{"formula": "S-doped Σ3 (112)[1-10] symmetric tilt grain boundary in bcc Mo", "case": "solute in its most stable interstitial site, area per solute 0.73 nm²", "xc": "r2SCAN", "remark": "this method missed its lab check", "dopant or impurity segregation energy, bulk Mo substitutional site as zero (negative if trapped) [eV]": 0.26}